First-principles data

## Pt2Pd5 (space group C2/m)
MACE-MPA-0 (machine-learned potential) results
atomic volume: 15.4 Å3/atom

## UPdBi2 (space group P4/nmm)
HSE12s results
theoretical band gap Eg: 0.00 eV

## AuAlTe2 (space group I-42d)
r²SCAN results
θD from the mean sound velocity: 190.5 K

## AlPO4 (space group P6422), +2% biaxial strain in the (0001) plane
HSE06@PBE results
theoretical minimum direct band gap: 7.447 eV

## CaAl2Se2S2 (space group P-4)
TASK results
remark: doubtful
electron band mass: 1.11 m_e

## NbWMo6 (space group P4/mmm)
PBEsol results
remark: doubtful: two programs disagree under PBEsol
589 nm extinction coefficient: 3.817
193 nm extinction coefficient: 3.158

## Sc3CuO (space group P4/mbm)
PBEsol results
spectral reflectance at 589 nm: 47.51 %
refractive index at 589 nm: 2.622
589 nm extinction coefficient: 2.620
refractive index at 193 nm: 1.043
193 nm extinction coefficient: 1.779
lowest ω_opt(Γ) (< 0 if imaginary): 91.30 cm⁻¹

## Sc6MnGeN (space group F-43m)
PBEsol results
magnetic moment: 0.34 μB per atom

## CaCoNiGe2 (space group I-4m2)
LDA results
remark: doubtful
atomic volume: 15.4 Å3/atom

## ordered HfGe0.5Si0.5O4 (space group P-4m2), +1.5% biaxial strain in the (001) plane, other dimensions held
LDA results
theoretical band gap Eg: 2.36 eV

## AuAl8 (space group I4/mmm)
MACE-MPA-0 (machine-learned potential) results
atomic volume: 16.4 Å3/atom

## Ni3PdAu4Bi8 (space group P-3m1)
PBEsol results
mean density of states in a window of roughly ±0.4 eV centred on EF: 0.479 states/eV per atom

## VSn2PtSe8 (space group P3m1)
HSEsol results
magnetic moment: 0.09 μB per atom

## IrGa2O6 (space group Pnnm), +2% uniaxial strain along [100], other dimensions held
PBEsol results
mean density of states in a window of roughly ±0.4 eV centred on EF: 0.501 states/eV per atom
E(ε) − E(0): 1.293 meV per atom
longitudinal stress in uniaxial tension (+) or compression (−): 2.390 GPa

## α-magnesium sesquicarbide, at 3 GPa
r²SCAN+rVV10 results
electron band mass: 0.46 m_e

## TiNbN2 (space group P4/mmm)
HSE06 results
mean density of states in a window of roughly ±0.2 eV centred on EF: 0.322 states/eV per atom
mean magnitude of the group velocity on the Fermi surface: 11.11 10⁵ m/s

## ordered Si0.5Sn0.5 (space group P63mc), +2% biaxial strain in the (0001) plane
PET-OMAD-S (machine-learned potential) results
lowest ω_opt(Γ) (< 0 if imaginary): 50.01 cm⁻¹

## Mg2PbZn2Te5 (space group I-4m2), on the lattice of Mg2CdZn2Te5
r²SCAN results
harmonic average of the effective mass of holes over crystal directions: 0.869 m_e

## TiMo3Se2Te6 (space group P3m1), on the lattice of ZrMo3Se2Te6
rev-vdW-DF2 results
mean density of states in a window of roughly ±0.4 eV centred on EF: 0.315 states/eV per atom

## Ta3B4 (space group Immm), +4.5% shear strain between [100] and [001]
PET-OMat-S (machine-learned potential) results
E(ε) − E(0): 13.55 meV per atom
σ_shear: 9.349 GPa

## In2PbF4 (space group I4/mmm)
rev-vdW-DF2 results
unit-cell edge length a: 4.137 Å
lattice constant c: 15.91 Å
theoretical density: 6.252 g/cc
average distance from each atom to its closest neighbor: 2.493 Å

## Au3In2 (space group Fddd)
PBEsol results
remark: doubtful: it relaxed to a cell whose proportions differ from the given one's by over 8%
mean density of states in a window of roughly ±0.2 eV centred on EF: 0.292 states/eV per atom

## Cd2Mn2SSe3 (space group P1), +1.2% uniaxial strain along [001]
r²SCAN results
atomic volume: 26.2 Å3/atom

## TiMo2TaSi4 (space group Pmm2), -2.4% biaxial strain in the (100) plane
r²SCAN results
direction-averaged in-plane stress σip (positive for tension): -6.375 GPa

## Mn7CuO8 (space group P4/mmm)
PBEsol results
remark: not the ground state
atomic volume: 10.2 Å3/atom

## W2Pd2AgAu (space group Imma), at 4 GPa
r²SCAN results
atomic volume: 15.7 Å3/atom

## bcc yttrium (space group Im-3m), at 2 GPa
rVV10 results
mean density of states in a window of roughly ±0.2 eV centred on EF: 2.514 states/eV per atom
mean magnitude of the group velocity on the Fermi surface: 2.749 10⁵ m/s

## ordered RbCd0.5Zn0.5F3 (space group Fm-3m)
optB88-vdW results
remark: doubtful: the differences between the cells may be largely numerical noise or rounding
Hill-averaged shear modulus GH: 36.54 GPa
Hill Young's modulus EH: 94.42 GPa
elastic modulus C11: 134.6 GPa
elastic modulus C12: 46.22 GPa
elastic modulus C44: 32.18 GPa

## WMo2CrC4 (space group Pmm2), Pmm2 order with 67% unlike pairs
r²SCAN results
unit-cell edge length a: 2.879 Å
unit cell dimension b: 5.553 Å
lattice constant c: 4.966 Å
theoretical density: 9.953 g/cc
average distance from each atom to its closest neighbor: 2.139 Å

## γ-silicon nitride (space group Fd-3m), -1.6% uniaxial strain along [110]
r²SCAN results
remark: doubtful
harmonic average of the effective mass of holes over crystal directions: 0.737 m_e

## YRu2P2 (space group P4/nmm)
PET-OMat-S (machine-learned potential) results
formation energy from the elements: -0.95 eV atom⁻¹

## Ti6NiAs2 (space group P-62m)
PBEsol results
unit-cell edge length a: 6.892 Å
lattice constant c: 3.316 Å
theoretical density: 6.035 g/cc
average distance from each atom to its closest neighbor: 2.537 Å